Calculations on a Ga atom (bonded to 4 O at 1.81 to 1.89 Å) (the highest in coupling of 4 such) in amorphous InGaZnO4 of low density (4.75 g/cm³) (defect-free, quenched sample 8) with r2SCAN meta-GGA (remark: such values missed their lab check; a learned potential made the glass) yield a quadrupole coupling C_Q of ⁷¹Ga of 20.0 MHz and a field-gradient asymmetry η of 0.78.